## dissociation of adsorbed TaF5 into adsorbed TaF4 and F on the Ta-covered, Al-terminated Al3Ta(110) surface (17.9 Ta nm⁻²), 1.4 nm² surface supercell
rev-vdW-DF2 results
Ta–F distance in the transition state, breaking bond: 2.55 Å
imaginary frequency of the transition state (magnitude, rigid slab): 103 cm^-1
net atomic Bader charges summed over the adsorbate in the transition state: -2.13 e
ZPE difference between transition state and initial state: -0.01 eV